Simulation summary

At the MACE-MPA-0 (machine-learned potential) level, GaBiSb2Se6 [P1, no. 1] ((1+1) SL) shows a ΔEf of -0.31 eV/atom. At the PW91 level, CrMoN2 [P6_3/mmc, no. 194] (remark: doubtful: it includes the strain energy of another functional's geometry) shows a ΔEf of -0.65 eV/atom.